A surface Ti atom (bonded to 7 Si, and to N of the adsorbate; 0.2 Å above the adsorbate-free surface's top heavy atom) beside intact adsorbed ZrCp(NMe2)3 on clean C54-TiSi2(001) slab (adsorbate coverage of 0.64 per nm²) was studied in RPBE ΔSCF on r²SCAN+rVV10 geometries (remark: its lab check passed, but had no case like this; the thin slab distorts; the surface is metastable, as it has a lower form; at best metastable, as a reacted form is lower), where its core-level Ti 2p3/2 binding-energy shift (relative to the substrate's own line) equals 0.72 eV.
A Mg–N defect pair (Mg_Si–N_C) in 4H-silicon carbide (4H polytype, charge 0, spin 1/2, on the hexagonal site of C and the quasi-cubic site of Si, about C1 symmetry, nucleus: Si with 4 C at 1.85 to 1.89 Å, 1.85 Å from the atom with the most spin) was studied in PBEsol on HSE06 geometries, where its net spin on the atom (in its Voronoi cell) equals 0.005 electrons.
Within r²SCAN+rVV10 + harmonic transition-state theory on rescaled r²SCAN geometries and vibrations, migration of the O interstitial in niobium disilicide (space group P6222) (direction of maximum diffusivity, lying in (001), in 1 bar H2O + 1 bar H2, extrapolated from the dilute limit ignoring compound formation) (remark: not checked against measurements; reaching this path from the most stable site may cost more) is found to have a log10 of the permeability in atoms/(m s) (100 °C) of -12.2, a log10 of the permeability in atoms/(m s) (400 °C) of 2.0 and a log10 of the permeability in atoms/(m s) (800 °C) of 8.8.
Within r²SCAN+rVV10, one Re atom on free-standing single-layer 1H-MoS2 with a lone substitutional Nb on one Mo position (at the lowest-energy site) (remark: a lower state that displaces an atom of the sheet isn't counted) is found to have a net spin moment of 0.0 μB.
The ligand transfer F* + BF2Cl → Cl* + BF3, which hands Cl to a top Si atom (originally bonded to 3 O and 1 F) on α-cristobalite SiO2(101) with 4.9 F per nm² (1.63 nm² cell) was studied in transition-state theory on HSE06-D3(BJ)//r²SCAN+rVV10 (remark: r2SCAN+rVV10 missed its lab check on barriers), where its log10 of the rate of crossing the barrier in s⁻¹ (from the gas at 1 Torr, per free site, 150 °C) equals -12.1, its log10 of the rate of crossing the barrier in s⁻¹ (from the gas at 1 Torr, per free site, 250 °C) equals -9.6, its log10 of the rate of crossing the barrier in s⁻¹ (from the gas at 1 Torr, per free site, 350 °C) equals -7.9, its log10 of the rate constant of crossing the barrier in s⁻¹ (from the adsorbed state, 150 °C) equals -4.1, its log10 of the rate constant of crossing the barrier in s⁻¹ (from the adsorbed state, 250 °C) equals -1.2 and its log10 of the rate constant of crossing the barrier in s⁻¹ (from the adsorbed state, 350 °C) equals 0.8.
An Al–Si defect pair (Al_La–Si_La) in hexagonal lanthanum oxide (defect charge of -1) was studied in DFT-r2SCAN (remark: such values missed their lab check), where its initial-state O 1s binding-energy shift from the perfect crystal (one atom 1.5 Å from the defect's centre) equals -0.40 eV, its initial-state O 1s binding-energy shift from the perfect crystal (one atom 2.5 Å from the defect's centre, the lower in value of 2 sorts there) equals -0.38 eV, its initial-state O 1s binding-energy shift from the perfect crystal (one atom 2.5 Å from the defect's centre, the higher in value of 2 sorts there) equals 0.39 eV, its initial-state O 1s binding-energy shift from the perfect crystal (one atom 2.9 Å from the defect's centre) equals -0.03 eV, its initial-state O 1s binding-energy shift from the perfect crystal (one atom 3.3 Å from the defect's centre) equals 0.09 eV and its initial-state O 1s binding-energy shift from the perfect crystal (one atom 3.4 Å from the defect's centre) equals 0.37 eV.
A Zn atom (bonded to 4 O; 3.71 Å from the defect) at an O vacancy holding one H (charge +1; as H on metal; the missing O was bonded to 2 In and 2 Zn; nearest metals Zn at 1.9 Å, Zn at 1.9 Å, In at 2.1 Å, In at 2.5 Å and Zn at 3.7 Å) in amorphous In-Ga-Zn oxide (In:Ga:Zn = 3:1:1) was studied in DFT-r2SCAN (remark: not checked against measurements; a learned potential made the glass; without the cell's charged background, about 0.2 eV higher per unit of positive charge; with the core hole its sign may differ), where its initial-state Zn 1s binding-energy shift (relative to its element's mean in the defect-free film) equals -0.11 eV and its initial-state Zn 1s binding-energy shift (relative to the same atom without the defect) equals -0.11 eV.
Within optB88-vdW//rev-vdW-DF2, atomic H adsorbed on Ru(10-15) precovered with 1.2 cymene per nm² (1.69 nm² cell, cymene: p-cymene) (remark: the same calculation in rev-vdW-DF2 missed its lab check on clean surfaces) is found to have a formation energy (against H2(g)) of -0.86 eV.
A Sr–Ta defect pair (Sr_Hf–Ta_Hf) in monoclinic hafnium oxide (charge -1, atom: O with 1 Ta at 1.94 Å, 1 Hf at 1.99 Å and 1 Sr at 2.28 Å, 1.9 Å from the defect) was studied in PBEsol ΔSCF on r²SCAN geometries (remark: such values missed their lab check), where its core-level O 1s binding-energy shift (relative to the same site in the perfect crystal) equals -0.25 eV and its core-level O 1s binding-energy shift (relative to the mean over O's sites in the perfect crystal) equals -0.49 eV.
the gas-phase dissociative electron attachment e⁻ + InCl(NEt2) → In(NEt2)⁻ + Cl was studied in CCSD(T)//ωB97X-D3(BJ) (remark: not checked against measurements), where its thermochemical threshold energy at 0 K equals 2.21 eV.
A Sb dopant on a Si site (Sb_Si) in beta-silicon nitride (space group P63/m) (relaxed off-site Sb, interstitial–vacancy-like configuration, defect charge -1) was studied in HSE06 (partly with r²SCAN force constants) + T-matrix (remark: not checked against measurements; the defect's scattering is probably a little low; a charged defect's resonance can depend on the cell's size; this method makes the pure crystal's conductivity far too high), where its lowest resonant phonon-scattering frequency (sharp or broad, from the scattering phase shifts) equals 3.3 THz.
the product-side complex in the gas-phase protolytic ligand exchange ReF6 + N2H4 → Re(NH2NH)F5 + HF (2S+1 = 2) was studied in PW6B95-D3(BJ)//ωB97X-D3(BJ) (remark: not checked against measurements; spin-contaminated; strong spin-orbit coupling is left out), where its enthalpy at 298 K relative to the separated reactants equals -129.5 kJ/mol.
The band of the skeletal bend at N bonded to two C and two Ga (mixed with the Ga-N stretch of N bonded to two C and two Ga; skeletal bend at Ga bonded to N and three O; one mode per cell) at the reacting site after the step SiMe3(NMe2) → SiMe3* + NMe2* on bare β-Ga2O3(010) (1.4 nm² cell) was studied in DFT-PBEsol (remark: such values missed their lab check in r2SCAN+rVV10; the product may have lower forms), where its harmonic wavenumber equals 503 cm-1.
Within DFT-r2SCAN, a freestanding (112) thin film (t = 0.66 nm) of niobium phosphide (space group I41md) (asymmetric slab of 6 atomic layers, ordered Cl adlayer (3.4 atoms/nm²) on the Nb-terminated top surface) (remark: magnetic here, unlike the bulk, perhaps spuriously; functionals differ widely on its moments) is found to have a density of states at the Fermi level (per atom of the conductor) of 0.524 states/(eV atom).
Within harmonic transition-state theory on r²SCAN+rVV10//rev-vdW-DF2, Al(CH3CH(CH2)CH3)3* + CuI* → Al(CH3CH(CH2)CH3)3I* + Cu* on η2-CuAl(001) (axis convention b < c < a), Al/Cu termination (remark: the same calculation in rev-vdW-DF2 missed its lab check on barriers; a pose with a barely broken bond is lower; only an estimate, as no saddle converged) is found to have a log10 of the forward rate constant in s⁻¹ (200 °C, per site at unit coverages) of 3.9, a log10 of the forward rate constant in s⁻¹ (300 °C, per site at unit coverages) of 5.6 and a log10 of the forward rate constant in s⁻¹ (400 °C, per site at unit coverages) of 6.6.
Within transition-state theory on PBEsol with r²SCAN+rVV10's prefactor, an isolated Ta adatom on strained Cu(100) (in-plane ε_xx = ε_yy = −3%) (remark: not checked against measurements; functionals disagree on its spin) is found to have a rate per path of hopping in the easiest direction (25 °C) of 0.21 s⁻¹, a rate per path of hopping in the easiest direction (100 °C) of 91 s⁻¹, a rate per path of hopping in the easiest direction (250 °C) of 91000 s⁻¹ and a rate per path of hopping in the easiest direction (400 °C) of 4.2e+06 s⁻¹.
An O atom (of a hydroxyl; neighbours Zn at 1.98 Å (which has 4 O), Ga at 2.03 Å (5 O); H at 0.968 Å; 0.97 Å from the defect) at interstitial H (charge +1; as a hydroxyl; nearest metals Zn at 2.3 Å, Ga at 2.4 Å, Zn at 2.8 Å, Ga at 3.0 Å and Ga at 3.1 Å) in amorphous Ga-Zn-O with Ga:Zn = 2:1 was studied in r²SCAN ΔSCF (remark: a learned potential made the glass; without the cell's charged background, about 0.2 eV higher per unit of positive charge), where its core-level O 1s binding-energy shift (relative to its element's mean in the defect-free film) equals 0.68 eV.
Within r²SCAN on r²SCAN+rVV10 geometries, a surface N atom (bonded to 3 Al, and to B of the adsorbate; 0.1 Å below the adsorbate-free surface's top heavy atom) beside intact adsorbed BF3 on clean AlN(10-10) slab (adsorbate coverage of 1.08 per nm²) (remark: at best metastable, as a reacted form is lower; a bond of the surface opens) is found to have a Bader charge of N (ground state) of -2.37 e and a Bader charge of N (with the core hole, counting its charge) of -1.76 e.
An Ir dopant on a Sn site (Ir_Sn) in rutile tin dioxide (charge +1, spin 1, about D2h symmetry, nucleus: Sn with 6 O at 2.06 to 2.12 Å, 3.73 Å from the atom with the most spin, mean of 4 alike) was studied in PBEsol on HSE06 geometries, where its net spin on the atom (in its Voronoi cell) equals 0.000 electrons.
the vapor-phase conversion of W(CH3)6 and OH into W(CH2)(CH3)5 and H2O by an abstraction mechanism was studied in PBE0-D3(BJ)//ωB97X-D3(BJ) (remark: the same calculation in ωB97M-V missed its lab check on activation energies), where its activation enthalpy at 298 K (from separated reactants, doublet path) equals -20.2 kJ/mol.
Within DFT-PBEsol, the band of the skeletal bend at C bonded to three C and Pt (mixed with the Pt-C stretch of CH bonded to two C, Ir and Pt; the lower in wavenumber of 2 such; one mode per cell) at the reacting site after the step Pt(MeCp)Me3 → C9H15Pt* + H* (Pt(MeCp)Me3 dissociates at a C-H bond of the ring's methyl) on Ir(111), with a quarter layer of O in fcc hollows (2×2) (1.0 nm² cell) (remark: such values missed their lab check in r2SCAN+rVV10; the product may have lower forms) is found to have a harmonic wavenumber of 372 cm-1.
A Zn atom (bonded to 4 O at 2.00 to 2.03 Å) in amorphous Ga-Zn-O with Ga:Zn = 5:1 (non-defective cell, melt-quench realization 8) was studied in LAK on r²SCAN geometries (remark: such values missed their lab check; a learned potential made the glass), where its quadrupole coupling C_Q of ⁶⁷Zn equals 23.1 MHz.
An O atom (bonded to 1 B at 1.35 Å and 1 Si at 1.60 Å with an angle of 151°; bonded to the added B; 4.2 Å into the amorphous SiO2 from the interface) at a Si dangling bond (backed by three O) with B in place of the Si (charge 0; 4.1 Å into the amorphous SiO2 from the interface) in a stack of (110)Si/SiO2 structure was studied in DFT-HSE06 (remark: one small model of the interface), where its intrinsic-atomic-orbital (IAO) charge of O (ground state) equals -0.71 e.
Within ωB97M-V//ωB97X-D3(BJ), gaseous Mo(OH)4 (remark: the singlet is spin-contaminated, so the true gap may be twice this) is found to have an energy of the singlet relative to the triplet of 25.8 kJ/mol.
a freestanding ZrO2 membrane with (001) faces and 8 cation layers, derived from the polar oIII polymorph (Pca2_1) (polar c axis, bare surfaces, positive and negative faces defined by the polarization before relaxation) was studied in r²SCAN+rVV10 (remark: not checked against measurements; the film left that phase as it relaxed, and what it became depends on the search), where its excess stress per face along the cell's 5.06 Å edge (positive if tensile) equals 0.23 N/m and its excess stress per face perpendicular to the cell's 5.06 Å edge (positive if tensile) equals 4.46 N/m.
Within PBEsol on HSE06 geometries, a vanadium dopant on an Al site in alpha-alumina (space group R-3c) (charge +1, spin 1/2, about C1 symmetry, nucleus: Al with 6 O at 1.85 to 1.96 Å, 3.28 Å from the atom with the most spin) (remark: the isotropic part lacks core polarization) is found to have an isotropic ²⁷Al hyperfine coupling a of 14.5 MHz and an axial ²⁷Al hyperfine coupling b (A∥ = a + 2b) of 1.28 MHz.
the aqueous cleavage of the In-Sb bond of InCl2(H2O)-SbH2 (a cluster model of InSb) by water (3 further explicit waters, in pure water, hydrolysis) was studied in LC-ωPBE-D3(BJ)/SMD//B3LYP-D4 (remark: this method missed its lab check; includes the metal's uptake of water; the metal may hold too few waters), where its Gibbs energy of the product complex relative to the separated reactants (25 °C) equals 52.8 kJ/mol.
Within r²SCAN on HSE06 geometries, a Be-vacancy complex (Be_C–V_C) in carbon (space group Fd-3m) (charge state -3, total spin 1/2, point group approx. Cs) is found to have a net spin on all the Be atoms of -0.01 electrons and a net spin on all the C atoms of 1.01 electrons.
gaseous ZnCl(OH) (name: chloro(hydroxo)zinc) was studied in G0W0@ωB97X-D3(BJ)//ωB97X-D3(BJ) (remark: not checked against measurements), where its binding energy of occupied level 8 (counted from the highest, with levels of like energy grouped) equals 18.8 eV, its binding energy of occupied level 9 (counted from the highest, with levels of like energy grouped) equals 24.8 eV and its binding energy of occupied level 10 (counted from the highest, with levels of like energy grouped) equals 30.4 eV.
Within r²SCAN on HSE06 geometries, a Be–Mn defect pair (Be_Ga–Mn_Ga) in gallium nitride (charge -1, spin 2, about Cs symmetry, nucleus: Ga with 4 N at 1.93 to 1.95 Å, 3.19 Å from the atom with the most spin, mean of 2 alike) (remark: the isotropic part lacks core polarization; in a test radical the isotropic part was over 25% off the all-electron value) is found to have an isotropic ⁶⁹Ga hyperfine coupling a of 12.8 MHz and an axial ⁶⁹Ga hyperfine coupling b (A∥ = a + 2b) of 0.76 MHz.
A Ce dopant on an Al site (Ce_Al) in gallium aluminum phosphide (GaAl3P4) (space group P-43m) (chemically ordered alloy) was studied in DD-RSH-CAM, where its distance from the Ce atom to its nearest neighbour, P (charge +1) equals 2.63 Å, its displacement of the Ce atom from the lattice site (charge +1) equals 0.07 Å, its distance from the Ce atom to its nearest neighbour, P (charge 0) equals 2.72 Å and its displacement of the Ce atom from the lattice site (charge 0) equals 0.08 Å.
Within DFT-HSE06, a Hf–vacancy defect pair (Hf_Ge–V_O) in alpha-quartz germanium dioxide (space group P3121) (charge-state-specific ground-state geometry) (remark: the pair may not be bound; not checked against measurements) is found to have a change in formation energy at a hydrostatic volume change of -1.5% (charge 0) of 30 meV, a change in formation energy at a hydrostatic volume change of +1.5% (charge 0) of -33 meV, a change in formation energy at -2% biaxial strain in the (001) plane (charge 0) of 45 meV, a change in formation energy at +2% biaxial strain in the (001) plane (charge 0) of -72 meV, a change in formation energy at -1% strain under uniaxial stress along [100] in the most favourable orientation (charge 0) of -18 meV and a change in formation energy at +1% strain under uniaxial stress along [100] in the most favourable orientation (charge 0) of -33 meV.